Simulation summary

Task: estimate the r2SCANh result for C₁₀H₂₂MgN₄O₁₆P₄ (P-1) (at 2 GPa).
Answer: calculated minimum direct energy gap 5.474 eV

Q: What does WC give for Nb₂Au₃ (I4/mmm)?
A: The calculated electronic band gap is 0.00 eV.

Task: estimate the PBEsol result for SnGeSi₁₀ (P3m1).
Answer: modulus of rigidity (Hill average) 49.48 GPa, Young's modulus (Voigt–Reuss–Hill average) 124.1 GPa, C11 153.0 GPa, C12 55.86 GPa, C13 41.50 GPa and C33 174.2 GPa

Q: What does r²SCAN give for Pt₃Ni₂ (P-1) (spin-polarized, FM)?
A: The unit-cell parameter a is 4.651 angstrom, the cell parameter along the b axis is 4.658 angstrom, the c-axis length is 7.053 angstrom, the density is 17.03 g/cc and the nearest-neighbor distance averaged over all atoms is 2.585 angstrom.

Q: What does MACE-MPA-0 (machine-learned potential) give for CaMnPH (P6₃mc) (remark: not the ground state)?
A: The C44 is 35.40 GPa, the VRH Poisson's ratio is 0.221, the polycrystalline longitudinal elastic wave velocity v_l is 5.148 km s⁻¹, the shear sound speed (polycrystalline) is 3.081 km s⁻¹ and the Debye temperature (elastic) is 396.5 K.

Q: What does PBEsol give for Cd5ZnSTe5 (P3m1)?
A: The effective mass of electrons is 0.06 m_0.

Task: estimate the SOGGA11 result for plutonium sesquioxide (P-3m1) (+2.4% [11-20] uniaxial strain).
Answer: total magnetic moment per atom 2.00 Bohr magnetons per atom

Q: What does PET-OMat-S (machine-learned potential) give for HfTaSiGe (P2₁/m) (remark: without LO-TO splitting)?
A: The highest Γ-point phonon frequency is 423 cm-1.

Q: What does optPBE-vdW give for AlIn₂Sb₃ (Imm2)?
A: The DOS within ~0.4 eV of E_F is 0.366 states/eV per atom.

Q: What does HSEsol give for BaAl₂ZrO₆ (P4/mmm)?
A: The calculated electronic band gap is 3.01 eV.

Task: estimate the HSE12s result for CdHg₂S₂Se (R3m) (-1.5% isotropic strain within the (0001) plane).
Answer: calculated minimum direct energy gap 0.728 eV

Q: What does PET-OMAD-S (machine-learned potential) give for InVO4 (I41/a) (+4.5% shear strain between [100] and [001])?
A: The ΔE vs. the undeformed cell is 1.927 meV atom⁻¹ and the τ_shear is 1.270 GPa.

Q: What does HISS give for RuCu₅Al₄ (P3m1)?
A: The DOS within ~0.2 eV of E_F is 0.284 states/eV per atom, the degree of spin polarisation around E_F is -14.70 % and the maximum local spin moment is 1.445 Bohr magnetons.

Q: What does r²SCAN give for iridium tetrafluoride (Fdd2) (-0.5% isotropic strain within the (100) plane)?
A: The maximum local spin moment is 0.697 Bohr magnetons, the ΔE vs. the undeformed cell is 0.310 meV atom⁻¹ and the ⟨σ_∥⟩ (tension positive) is -0.279 GPa.

Task: estimate the r²SCAN result for SrFeRuO₆ (P-31m) (remark: doubtful: the run may have ended in a false, metastable or unconverged electronic or spin state).
Answer: total magnetic moment per atom 0.38 Bohr magnetons per atom

Q: What does vdW-DF-cx give for Hf₃Rh₅ (Pbam)?
A: The DOS within ~0.4 eV of E_F is 0.467 states/eV per atom.

Q: What does MACE-MPA-0 (machine-learned potential) give for CoFePtNi (P4mm)?
A: The formation energy per atom is 0.00 eV per atom.

Q: What does LDA give for B1 lithium chloride?
A: The static dielectric constant ε_0 is 10.4.
When it is measured, the static permittivity is 11.05 (static).

Task: estimate the rVV10 result for C₂I₄O₂Pt₂ (C2/c) (-0.8% isotropic strain within the (010) plane).
Answer: volume 28.1 Å³/atom

Task: estimate the SevenNet-0 (machine-learned potential) result for Cs₂Ag₃I₂Br₃ (C2/m).
Answer: min. optical phonon freq. at Γ (imag. as negative) -33.15 cm-1

Q: What does SG4 give for CsVN₂ (Fd-3m)?
A: The calculated minimum direct energy gap is 0.586 eV.

Task: estimate the r²SCAN result for RbKHfCl₆ (I-4) (remark: doubtful).
Answer: effective mass of electrons 2.11 m_0

Task: estimate the PBEsol result for PbHgZn₂Se₄ (P3m1).
Answer: effective mass of electrons 0.54 m_0

Q: What does TASK give for CuInSnTe4 (Imma)?
A: The DOS within ~0.4 eV of E_F is 0.362 states/eV per atom.